Computed values

Calculations on HfSe6Sn2 (C2/m) with PBE+D3(BJ) yield an E_form of -0.65 eV atom⁻¹.
With PBE+D3(BJ), we obtain for TiSn2S6 (C2/m) an E_form of -0.76 eV atom⁻¹.